chlorine adatom on the clean MgO (100) surface, areal density of adsorbates: 0.71 nm⁻²
functional: r2SCAN+rVV10
shortest Cl-Mg bond length between adsorbate and surface: 2.65 Å